DFT results

SrAu2O4 in I41/a, #88, Au vacancy, assuming phase equilibrium with the bulk decomposition products
functional: r²SCAN with HSE06 band edges
formation energy with the Fermi level at midgap: 4.27 eV

BiScS3 in P21/m, #11, Bi-on-Sc antisite, growth conditions giving the lowest defect formation energy
functional: r²SCAN+rVV10 with HSE06 band edges
remark: further charges may be stable
formation energy with the Fermi level at midgap: 0.24 eV

Y3AlO6 in Cmc21, Cl on O's site, site 4a at 0 0.45 0.71, in the growth that favours it most
functional: r²SCAN with HSE06 band edges
formation energy with the Fermi level at midgap: 1.02 eV

BeGeN2 in Pna21, #33, Be-on-Ge antisite, assuming phase equilibrium with the bulk decomposition products
functional: r²SCAN with HSE06 band edges
remark: further charges may be stable
formation energy with the Fermi level at midgap: 1.19 eV

KLi2AsSe4 in I-42m, #121, Se vacancy, growth conditions giving the lowest defect formation energy
functional: r²SCAN+rVV10 with HSE06 band edges
remark: further charges may be stable
formation energy with the Fermi level at midgap: 0.74 eV

PdSO4 in C2/c, #15, H in an interstitial position, growth conditions giving the lowest defect formation energy
functional: r²SCAN with HSE06 band edges
formation energy with the Fermi level at midgap: 1.40 eV

YAl7N8 in Cm, #8, Mg incorporated on the Al sublattice, Wyck. 2a, frac. coords. 0.1 0 0.67, most defect-favoring growth limit
functional: r²SCAN with HSE06 band edges
remark: further charges may be stable
formation energy with the Fermi level at midgap: 0.09 eV

Na2Se3 in Pnma, #62, H in an interstitial position, growth conditions giving the lowest defect formation energy
functional: r²SCAN with HSE06 band edges
formation energy with the Fermi level at midgap: 1.30 eV

ordered In0.75Al0.25As in P-43m, #215, Al-on-In antisite, growth conditions giving the lowest defect formation energy
functional: r²SCAN+rVV10 with HSE06 band edges
formation energy with the Fermi level at midgap: 0.06 eV

InGa3O6 in Cm, Sn on In's site, in the growth that favours it most
functional: r²SCAN with HSE06 band edges
remark: The perfect crystal gains by a distortion that a defect or a carrier set off in another calculation, so it is probably unstable at 0 K, and these numbers are for the undistorted form
formation energy with the Fermi level at midgap: -1.57 eV

Li2PtH6 in Fm-3m, Zn on Li's site, in equilibrium with the phases into which the crystal would decompose
functional: r²SCAN with HSE06 band edges
formation energy with the Fermi level at midgap: 1.02 eV

CoGeTe in Pbca, interstitial H, in the growth that favours it most
functional: r²SCAN with HSE06 band edges
formation energy with the Fermi level at midgap: 1.41 eV

orthorhombic MgSiO3 perovskite, P incorporated on the Si sublattice, growth conditions giving the lowest defect formation energy
functional: r²SCAN with HSE06 band edges
formation energy with the Fermi level at midgap: 2.16 eV

La3ZnGaSe7 in P63, #173, Zn vacancy, growth conditions giving the lowest defect formation energy
functional: r²SCAN+rVV10 with HSE06 band edges
formation energy with the Fermi level at midgap: -0.25 eV

K2AgSb in Cmcm, O on Sb's site, in the growth that favours it most
functional: r²SCAN+rVV10 with HSE06 band edges
remark: further charges may be stable
formation energy with the Fermi level at midgap: 1.86 eV

hexagonal antiperovskite Ba3SbN, Sb vacancy, growth conditions giving the lowest defect formation energy
functional: r²SCAN+rVV10 with HSE06 band edges
remark: further charges may be stable
formation energy with the Fermi level at midgap: 0.05 eV